Simulation summary

## MgZr3O (Pm-3m)
r2SCAN+rVV10 results
theoretical gap between the highest occupied and lowest unoccupied levels: 0.000 eV

## cubic CoGeMn$_2$ (F$\bar{4}$3m), Re on the Ge site, 1 in 8
DFT-r2SCAN results
remark: doubtful
density of electronic states g(E) within roughly 0.4 eV on either side of the Fermi level: 0.640 states/eV per atom
spin polarisation in the vicinity of the Fermi level: -15.29 %
total spin magnetic moment of the cell: 38 Bohr magnetons
largest single-site spin moment (m$_{max}$): 3.722 Bohr magnetons

## monoclinic CoPtSi$_2$ (P2$_1$), (001) surface plane, 4.7 Å film
DFT-r2SCAN results
work function φ: 4.97 eV

## orthorhombic Al$_3$C$_4$Nb$_8$Ru (Imm2), neutral native Ru interstitial, 32-atom cell, from the pure elements
DFT-HSE06 results
remark: doubtful: it includes the strain energy of another functional's geometry
E$_f$: 0.28 eV

## rhombohedral K$_8$Na$_3$Tl$_{13}$ (R$\bar{3}$m), Ba on the K site (12-fold site), 1 in 8
optB88-vdW results
density of electronic states g(E) within roughly 0.4 eV on either side of the Fermi level: 0.344 states/eV per atom

## Nb2Pt2Ag3Pd5 (Cm)
DFT-r2SCAN results
D$_{calc}$: 12.53 g/cm³
average distance from each atom to its closest neighbor: 2.742 Å
lattice constant a: 8.040 Å
unit-cell parameter b: 7.658 Å
c-axis lattice parameter: 6.485 Å
angle between the a and c axes of the conventional cell: 108.1 degrees

## orthorhombic germanium(II) oxide (Pmn2$_1$)
r2SCAN+rVV10 results
lattice constant a: 2.962 Å
unit-cell parameter b: 4.491 Å
c-axis lattice parameter: 4.608 Å
D$_{calc}$: 4.801 g/cm³
average distance from each atom to its closest neighbor: 1.921 Å
average interlayer spacing: 4.491 Å

## tetragonal FeTi$_2$V (P4/mmm), (110) surface plane, 8.3 Å film
HSE03 results
work function φ: 4.27 eV